DFT results

[rev-vdW-DF2] CH₃CH* on Si-terminated TaSi₂(101̄2): smallest bond length between C of the adsorbate and Si of the surface = 1.86 Å, smallest bond length between C of the adsorbate and Ta of the surface = 2.27 Å, C–H bond length in the adsorbate = 1.10 Å, C–C bond length in the adsorbate = 1.53 Å
[r2SCAN ΔSCF] amorphous In-Ga-Zn oxide (In:Ga:Zn = 5:1:6), O atom (of a hydroxyl; neighbours Zn at 2.05 Å (which has 4 O), In at 2.15 Å (4 O), Zn at 2.24 Å (5 O); H at 0.974 Å; 0.97 Å from the defect) at interstitial H (charge -1; as a hydroxyl; nearest metals Zn at 2.4 Å, Zn at 2.5 Å, In at 2.5 Å, Zn at 2.5 Å and In at 2.9 Å) (remark: a learned potential made the glass; metals trap two of the electrons, and in HSE06 such forms are almost never as stable as charge +1; includes a lasting rearrangement of the glass; without the cell's charged background, about 0.2 eV higher per unit of positive charge): ΔBE(O 1s) relative to the O mean in the defect-free film = 1.99 eV
[r2SCAN-D4//ωB97X-D3(BJ)] gaseous AuCl(PMe3), name: chloro(trimethylphosphine)gold (remark: not checked against measurements): vertical IE = 8.84 eV, adiabatic IP = 8.59 eV
[rev-vdW-DF2] reaction H2* → 2 H* on Al/Sc-terminated Al3Sc(111) precovered with 10.3 H per nm², periodic surface cell of 1.16 square nanometres (remark: this method missed its lab check on clean surfaces' barriers): E_TS − E_IS, with the adsorbed reactant as initial state = 0.74 eV, activation barrier for the back reaction starting from separately adsorbed products = 0.82 eV, TS energy vs. gas-phase reactant = 0.61 eV, ΔE_a,app (covered − clean), with gas-phase reference states = 0.43 eV
[r²SCAN] a-InGaZnO (In:Ga:Zn = 4:2:3), In atom (bonded to 5 O at 2.02 to 2.20 Å), quenched structure 1, no defects (remark: such values missed their lab check, which had only other elements; a learned potential made the glass): ¹¹⁵In quadrupolar coupling constant C_Q = -150 MHz, asymmetry parameter of the nuclear quadrupole interaction = 0.60
[PBEsol ΔSCF on r2SCAN+rVV10 geometries] bare Ta(110) slab, C atom (in CH3O; bonded to 3 H and O) of reacted MeOH (split into CH3O (on Ta) and H (on Ta)), surface coverage 0.81 nm⁻² (remark: not checked against measurements; other products may be lower): core-level C 1s binding-energy shift (relative to C bonded to 3 H and O in gaseous MeOH, after adding the adsorbate-free surface's work function) = -1.38 eV
[r²SCAN] low-density amorphous InGaZnO₄ (5.53 g/cm³), Ga atom (bonded to 4 O; to 5 O without the defect; 3.14 Å from the defect) at an O vacancy holding one H (charge -1; as H on metal; the missing O was bonded to 1 In and 2 Zn; nearest metals Zn at 1.2 Å, In at 1.9 Å, Zn at 2.1 Å, Ga at 3.1 Å and Zn at 3.7 Å) (remark: such values missed their lab check; a learned potential made the glass; metals trap two of the electrons, and in HSE06 such forms are almost never as stable as charge +1; includes a lasting rearrangement of the glass): ⁷¹Ga NMR quadrupolar coupling parameter C_Q = -10.0 MHz, asymmetry parameter of the nuclear quadrupole interaction = 0.67
[r2SCAN+rVV10] one Pt atom on unsupported monolayer h-BN with a four-atom pore (one B and its three neighbours missing), as adsorbed: Pt Bader charge = -0.62 e, Hirshfeld atomic spin moment, Pt = 0.00 μB, total spin magnetic moment = 0 μB, shortest Pt–B distance d_min = 2.02 Å
[ωB97M-V//ωB97X-D3(BJ)] the gas-phase dissociation Sn(O)H⁺ (rearranged) → SnH⁺ + O (remark: not checked against measurements): dissociation energy at 0 K = 6.14 eV
[ωB97M-V//ωB97X-D3(BJ)] gaseous RuOF4⁻, anion of: tetrafluorooxoruthenium (remark: a ground state's spin is unsure): spin multiplicity of the lowest electronic state = 2
[r2SCAN-D4//ωB97X-D3(BJ)] gaseous MoHCl4, name: tetrachlorohydridomolybdenum (remark: not checked against measurements): vertical IE = 8.53 eV, adiabatic ionization energy (AIE) including structural rearrangement of the cation = 8.28 eV, VEA = 2.60 eV, EA_adiab = 3.29 eV, vertical detachment energy of the anion = 3.58 eV
[rev-vdW-DF2//r2SCAN+rVV10] Cu(111) (clean surface), reaction [C6H4N3]* + HfCp(NMe2)3 → NMe2* + [C6H4N3]Hf(C5H5)(NMe2)2* (HfCp(NMe2)3 = (cyclopentadienyl)tris(dimethylamido)hafnium) at a full inhibitor layer of benzotriazole (bound by benzotriazole → C6H4N3* + ½ H2; 4.7 per nm²), 1.48 nm² periodic slab model (remark: not checked against measurements; a structure isn't fully relaxed; a surface atom is drawn up, over an unknown barrier; from a constrained structure, not a true saddle): transition-state energy relative to the separated reactants = 6.32 eV, barrier height measured from the adsorbed state = 6.88 eV
[PBE0-D3(BJ)//ωB97X-D3(BJ)] the gas-phase silylation SiH3N(CH3)2 + SiH4 → Si2H6 + HN(CH3)2 (remark: not checked against measurements): activation enthalpy at 298 K relative to the separated reactants on the singlet surface = 150.8 kJ/mol
[PBEsol on HSE06 geometries] wurtzite GaN (space group P63mc), B on Ga's site, charge +1, spin 1/2, about C3v symmetry, nucleus: N with 4 Ga at 1.94 to 1.95 Å, 2.98 Å from the atom with the most spin, mean of 3 alike: ¹⁴N isotropic hyperfine coupling constant = 3.06 MHz, axial part b of the ¹⁴N hyperfine interaction (A∥ = a_iso + 2b) = 2.96 MHz, ¹⁴N nuclear quadrupole coupling constant = 0.28 MHz, atomic spin population (Voronoi partitioning) = 0.055 electrons
[RPBE//rev-vdW-DF2] elementary step *Si₃H₈ → *SiH₃SiH₂SiH₂ + *H on the Si/Ti-terminated (131) facet of TiSi₂ (C54 structure, a < b < c) (remark: not checked against measurements; a bond is so stretched that an adsorbate may be little more than its pieces): ΔE_rxn (species adsorbed separately) = -0.66 eV
[r²SCAN] m-hafnium dioxide, interstitial Ag atom, N↑ − N↓ equivalent to 1 μB at q = +2 and 0 μB at q = +1 (remark: such values missed their lab check): reorganisation energy λ for q = +1, starting at the q = +2 equilibrium geometry = 1.37 eV
[r²SCAN] oxygen vacancy with incorporated nitrogen near the interface between amorphous SiO₂ and the amorphous InGaZnO₄ beneath it, d_int = 0.3 Å (in a-SiO₂, from interface #1) (remark: one site in one model; shallow levels aren't counted; includes a wider rearrangement of the stack): q(E_F = E_VBM), a-InGaZnO₄ = 3 e, equilibrium charge state at E_F = E_C in a-InGaZnO₄ = -1 e
[transition-state theory on r2SCAN+rVV10] W(110) (clean surface), reaction AlMe3 → AlMe2* + Me* (AlMe3 = trimethylaluminium) at a full inhibitor layer of aniline (bound by aniline → C6H6N* + ½ H2; 2.0 per nm²), less one molecule per cell,, surface cell area 1.48 nm², p = 10 Pa (remark: not checked against measurements; with estimated vibrations): log10 of the site-normalized net reaction rate in s⁻¹ at 150 °C, with competing channels neglected = 4.5, log10 of the site-normalized net reaction rate in s⁻¹ at 250 °C, with competing channels neglected = 4.4, log10 of the site-normalized net reaction rate in s⁻¹ at 350 °C, with competing channels neglected = 4.1
[B2GP-PLYP-D3(BJ)//ωB97X-D3(BJ)] gas-phase electron-impact dissociative ionization Ir(SiH₃)(CO)₂ + e⁻ → Ir(SiH₃)(CO)⁺ (rearranged) + CO + 2e⁻ (remark: not checked against measurements): thermodynamic threshold energy at 0 K = 9.92 eV
[r2SCAN+rVV10] a-TiO₂ slab with 4.1 surface OH per nm², MoCl5 adsorbed on a full inhibitor layer of butylphosphonic acid (bound by BuPO3H2 + OH* → PC4H10O3* + H2O; 3.4 per nm²), less one molecule per cell,, 1.46 nm² periodic slab model (remark: not checked against measurements; one patch of a glass that a learned potential made; the reference layer relaxed to a lower form): adsorption energy for molecular (undissociated) adsorption, negative if favourable = -1.22 eV
[RPBE//rev-vdW-DF2] surface reaction CH₃C(CH₂)CH₂_ads → CH₃C(CH)CH₂_ads + H_ads on IrAl(110), Al/Ir termination: E_TS − E_IS, with the adsorbed reactant as initial state = 0.66 eV
[r2SCAN+rVV10] rock salt Al0.67Sc0.33N with Gd on 16.7% of the cation sites, stress-free, one quasi-random Al24Sc16Gd8N48 cell (remark: not checked against measurements): lattice parameter a = 4.412 Å
[transition-state theory on rev-vdW-DF2//r2SCAN+rVV10] a-SiO₂ slab with 4.1 surface OH per nm², HfCl4 adsorbed on a full inhibitor layer of (3-aminopropyl)triethoxysilane (bound by APTES + H* → SiC7H18NO2* + C2H6O; 1.4 per nm²), surface cell area 1.45 nm², p = 10 Pa (remark: not checked against measurements; one patch of a glass that a learned potential made; the slab has a lower form; with estimated vibrations): log10 θ_eq of the intact molecule at 250 °C, neglecting reactions = -7.7
[transition-state theory with Eckart tunneling on PBE0-D3(BJ)//ωB97X-D3(BJ)] gas-phase ligand exchange Mo(CH2CHCH2)Cp(CO)2 + Al(CH3)3 → Mo(CH2CHCH2)(CH3)(CO)2 + Al(CH3)2Cp (remark: not checked against measurements): log10(k_∞/cm³ molecule⁻¹ s⁻¹) at 100 °C = -37.0, log10(k_∞/cm³ molecule⁻¹ s⁻¹) at 200 °C = -32.3, log10(k_∞/cm³ molecule⁻¹ s⁻¹) at 300 °C = -29.3, log10(k_∞/cm³ molecule⁻¹ s⁻¹) at 400 °C = -27.2
[r2SCAN+rVV10] amorphous phase of Na₂Si₂O₅, reaction Si-O + H2O → Si-OH + H-O of one molecule with one Si-O bond, scission of one typical 1.63 Å bond, first shell of attacked Si: 4 O, of departing O: 2 Si + 1 Na, O-centered angles involving this bond 117° and 122° (remark: a learned potential made the glass; other bonds change too; the highest of 2 saddles; rough, as the saddle's unstable mode wasn't resolved; a higher saddle may lie on the way): zero-point energy (ZPE) contribution to the transition state energy, referenced to the isolated molecule and the empty glass = 0.09 eV
[HSE06 ΔSCF] SiO₂ on (11̄00)-oriented SiC (4H polytype), Si atom (bonded to 1 H at 1.47 Å and 3 C at 1.86 to 1.89 Å; 0.4 Å into the 4H-SiC from the interface) in a stack (remark: atoms' shifts narrowly missed their lab check; one small model of the interface; the frozen core made Si's shifts 12% too large in test molecules): core-level shift (CLS) of Si 2p from its mean binding energy at interior sites of the 4H-SiC = -0.30 eV
[r2SCAN+rVV10] Sr-doped monoclinic HfO₂ (P21/c) with Sr on 6.25% of cation sites and charge-compensating vacancies on 3.12% of O sites, polar-phase (001) in-plane lattice, ε_∥ = -2%, this phase in its lowest-energy epitaxial orientation, single quasirandom Hf₃₀Sr₂O₆₂ supercell: β = 97.0 deg, volume per cation = 33.81 Å^3, mean biaxial stress (tension positive) = -8.8 GPa
[rev-vdW-DF2] Zn_Ru defect 1.3 Å beneath the Al-terminated (100) surface of RuAl: height h of Zn above the top atoms of the bare surface = -1.49 Å, off-site relaxation distance of zinc = 0.23 Å, minimum Zn–Al interatomic distance = 2.61 Å, minimum Zn–Ru interatomic distance = 2.75 Å, Bader charge of the zinc atom = -0.44 e, largest atomic displacement in the host lattice = 0.13 Å
[RPBE ΔSCF on r2SCAN+rVV10 geometries] 0.25 ML O(hcp)/Ru(0001)-(2×2), B atom (bonded to 3 C, and to O of the surface) of intact adsorbed BMe3, surface coverage 0.99 nm⁻² (remark: its lab check passed, but had no case like this): BE(B 1s) relative to the Fermi edge with single-line experimental calibration = 188.50 eV
[ωB97M-V//ωB97X-D3(BJ)] unimolecular decomposition CHF₂CF₂⁻ → CF₂ + CHF₂⁻ in vacuum, parent molecule: 1,1,2,2-tetrafluoroethyl radical (remark: not checked against measurements): dissociation energy at 0 K = 3.17 eV
[r2SCAN + Boltzmann transport with a constant mean free path] Ni₁₃Lu₄C₄ (space group Cmmm), r2SCAN-optimized geometry with lattice parameters c < a < b (remark: this method missed its lab check; the bands' parts of the mean Hall coefficient nearly cancel, so unequal scattering could change even its sign): apparent Hall density at T = 295 K based on the magnitude of the average R_H = 8.62 ×10²² cm⁻³, Hall mobility at 295 K divided by the mean free path in nm = 0.290 cm²/Vs
[ωB97M-V//ωB97X-D3(BJ)] gas-phase negative ion formation via e⁻ + CH₂FCF₂ → C₂HF₃⁻ + H, parent molecule: 1,1,2-trifluoroethyl radical (remark: not checked against measurements): thermodynamic threshold energy at 0 K = 2.40 eV